First-principles data

Ti3Pd3Ga2B (Amm2), on the lattice of Ti3Ni3Ga2B; DFT-PBE; electronic DOS in a window of about ±0.2 eV centered on the Fermi energy: 0.611 states/eV per atom